First-principles data

With PBEsol, we obtain for NaNbSe3 (R-3) (remark: doubtful) an average ε_∞ of 12.33 and a directionally averaged long-wavelength refractive index of 3.511.
With r2SCAN, we obtain for F6HgSr2 (Immm) an average ε_∞ of 2.490 and a directionally averaged long-wavelength refractive index of 1.578.
With PBEsol, we obtain for BeSSeTe2Zn3 (Pmm2) (remark: doubtful) an average ε_∞ of 7.659 and a directionally averaged long-wavelength refractive index of 2.768.
With PBEsol, we obtain for Rb2Mg2SbBi (P4mm) (remark: doubtful) an average ε_∞ of 8.823, a lattice thermal conductivity at room temperature, averaged over x, y and z of 2.277 W/m-K, a basal-plane (⊥ c) lattice thermal conductivity at room temperature of 2.984 W/m-K, a lattice thermal conductivity κ_L along c at room temperature of 0.861 W/m-K, an isotopically pure lattice thermal conductivity κ_pure at room temperature, averaged over x, y and z of 2.338 W/m-K and a directionally averaged long-wavelength refractive index of 2.970.
With r2SCAN, we obtain for Cs2Pb2I5Br (Amm2) an average ε_∞ of 4.812 and a directionally averaged long-wavelength refractive index of 2.194.
With PBEsol, we obtain for VRhGe (F-43m) (remark: doubtful) an average ε_∞ of 32.20 and a directionally averaged long-wavelength refractive index of 5.674.
Calculations on PbRb2S4Th (P2/m) with r2SCAN yield an average ε_∞ of 4.992 and a directionally averaged long-wavelength refractive index of 2.234.
With PBEsol, we obtain for ordered In0.25Ga0.5Al0.25P (R3m) (remark: doubtful) an average ε_∞ of 10.18 and a directionally averaged long-wavelength refractive index of 3.190.
Calculations on Ga5InN7Sc (R3m) with PBEsol (remark: doubtful) yield an average ε_∞ of 6.679 and a directionally averaged long-wavelength refractive index of 2.584.
With PBEsol, we obtain for BaTeI (Immm) (remark: doubtful) an average ε_∞ of 5.221 and a directionally averaged long-wavelength refractive index of 2.285.
With r²SCAN+D3(BJ)-ATM, we obtain for ordered In0.25Ga0.75P (Amm2) an average ε_∞ of 8.925 and a directionally averaged long-wavelength refractive index of 2.988.
Calculations on ordered Cs0.25K0.25Na0.5C (Pmm2) with PBEsol yield an average ε_∞ of 2.959 and a directionally averaged long-wavelength refractive index of 1.720.
With LDA, we obtain for InO4Ta (Cmmm) an average ε_∞ of 5.085 and a directionally averaged long-wavelength refractive index of 2.255.
With PBEsol, we obtain for ordered In0.4Al0.6P0.8As0.2 (Imm2) an average ε_∞ of 9.652 and a directionally averaged long-wavelength refractive index of 3.107.
With r2SCAN, we obtain for CsCl-type FH4N an average ε_∞ of 2.380, a directionally averaged long-wavelength refractive index of 1.543 and a birefringence (n_e − n_o) of 0.000. Experiment gives FH4N (solid, P63mc) a refractive index of 1.315 (at 589 nm, hexagonal).
With r2SCAN, we obtain for BiLaO6Sc2 (Imm2) an average ε_∞ of 5.312 and a directionally averaged long-wavelength refractive index of 2.305.